Computed values

Task: estimate the r2SCAN meta-GGA result for PdCu5Au2 (space group I4/mmm).
Answer: imaginary part of the interband dielectric function at 0.5 eV 36, imaginary part of the interband dielectric function at 0.75 eV 32, imaginary part of the interband dielectric function at 1 eV 32, imaginary part of the interband dielectric function at 1.25 eV 20, imaginary part of the interband dielectric function at 1.5 eV 16 and imaginary part of the interband dielectric function at 2 eV 13